r²SCAN run on rhombohedral InSn4Te2 (No. 166), no spin finished: mass per unit volume = 5.64 g cm⁻³, atomization energy per atom = 3.03 eV/atom, total density of states (TDOS) at EF = 0.067 per eV per atom